Simulation summary

[DFT-PBEsol] Y3Pd8Au (Cm): DOS within ~0.4 eV of EF = 0.500 states/eV per atom
[DFT (LDA)] (001) MoInO4 surface (P21/c), 7.3-Å-thick slab: magnetization M = 0.00 Bohr magnetons per atom
[r²SCAN+D3(BJ)+SOC] Zr6Bi2As (P31m), antimony dopant on a bismuth site (Sb_Bi), 1 of 6 replaced: DOS within ~0.4 eV of EF = 0.758 states/eV per atom
[r²SCAN+SOC] gold (Fm-3m), germanium substitutional (Ge_Au), 1 of 27 replaced (remark: doubtful: it includes the strain energy of another functional's geometry): ΔE_sub = 0.47 eV
[hybrid DFT (HSE06)] Sc2IrO6 (P42/mnm): calculated bandgap = 0.00 eV
[hybrid DFT (HSE06)] D024 ZrPt3 (P63/mmc) (remark: doubtful: it includes the strain energy of another functional's geometry): E_form = -1.24 eV per atom [experiment: formation enthalpy -552 kJ/mol (298 K)]
[DFT (LDA)] CdZnI4 (P-4m2), neutral zinc vacancy (V_Zn), relative to the pure elements, supercell of 24 atoms (remark: doubtful: it includes the strain energy of another functional's geometry): formation energy = 2.91 eV
[PET-OMat-S (machine-learned potential)] Co8Ni2Pt (C2/m): compression modulus = 160 GPa
[r²SCAN+SOC] CdHg2S3 (Imm2): mh* (harmonic average over directions) = 0.146 m₀
[hybrid DFT (HSE06)] ThPbI6 (P-31c): calculated bandgap = 3.03 eV
[DFT-PBEsol] Ta7Mo (Pmmm), vanadium dopant on a tantalum site (site 4 of 5), 1 of 28 replaced: DOS within ~0.4 eV of EF = 1.160 states/eV per atom
[DFT-PBEsol] (110) L21 ThAu2In surface, 7.5-Å-thick slab: calculated bandgap = 0.00 eV
[DFT-PBEsol] Fe7Co (Pmmm), gold dopant on a cobalt site (Au_Co), 1 of 4 replaced: DOS within ~0.4 eV of EF = 0.904 states/eV per atom, degree of spin polarisation around EF = 13.86 %, total spin moment per cell = 69.9 μB, max. atomic spin moment ms = 2.564 μB
[DFT (r2SCAN)] Ti4ZnGeC2 (P-6m2): DOS within ~0.2 eV of EF = 0.422 states/eV per atom
[MS-B86bl] ReSeTe (P-1), free-standing 2D crystal, 1-layer (remark: doubtful: it includes the strain energy of another functional's geometry): E_form = -0.23 eV per atom
[PET-OMat-S (machine-learned potential)] Si5GeC4 (Imm2): average volume per atom = 12.1 Å³ per atom
[GAM] Ba5SSe4 (Immm) (remark: doubtful): electron band mass = 0.45 m₀
[r²SCAN+D3(BJ)-ATM] HgZnC4N4S4 (P1), arsenic dopant on a sulfur site (As_S), 1 of 8 replaced (remark: doubtful: it relaxed to a cell whose proportions differ from the given one's by over 8%): ΔE_sub = 1.61 eV
[r²SCAN+SOC] Nb7Ir6 (R-3m), neutral interstitial nitrogen (N_i), 52-atom simulation cell, Ir-rich chemical potentials (remark: doubtful: it includes the strain energy of another functional's geometry): formation energy = -0.65 eV
[B1WC] Li2TlMnBr6 (P-1), neutral bromine vacancy (V_Br) (site 2 of 3), simulation box of 30 atoms: calculated width of the largest electronic gap close to EF = 2.158 eV, calculated ε(lowest unoccupied) − ε(highest occupied) = 0.000 eV, total spin moment per cell = 13 μB, max. atomic spin moment ms = 4.256 μB
[r²SCAN+SOC] (11-20) Ti4C3Bi surface (R-3m), 7.9-Å-thick slab: surface energy = 2.24 J m⁻²
[DFT (LDA)] (001) Sr2CrN3 surface (P-1), 18.1-Å-thick slab: ionization energy = 3.53 eV
[r²SCAN-L] ZrTiCu (I4mm): DOS within ~0.2 eV of EF = 0.637 states/eV per atom, average vF = 3.222 10⁵ m/s
[DFT (r2SCAN)] nickel tungsten oxide (P2/c), platinum dopant on a nickel site (Pt_Ni), 1 of 4 replaced (remark: doubtful: the moment doesn't fit the electron count, so bands are partly filled on this k-mesh): total spin moment per cell = 4.291 μB, max. atomic spin moment ms = 1.643 μB